{"formula": "Sc₃MgPt₂", "sg": "Pmc2₁", "xc": "r2SCAN", "atomic volume [Å³/atom]": 20}
{"formula": "Sr₃Ca₂Au₂", "sg": "C2/m", "xc": "r2SCAN", "NN Ca–Au separation [Å]": 3.00, "NN Sr–Au separation [Å]": 3.28}